DFT results

At the r2SCAN on HSE06 geometries level, a substitutional silver impurity at the zirconium site in baddeleyite (zirconium oxide) (charge 0, spin 1/2, about C1 symmetry, nucleus: Zr with 7 O at 2.08 to 2.18 Å, 2.08 Å from the atom with the most spin) (remark: a lower, rearranged state exists) shows a ⁹¹Zr nuclear quadrupole coupling constant (NQCC) of -40.7 MHz and a N↑ − N↓ in the atom's Voronoi cell of -0.019 electrons.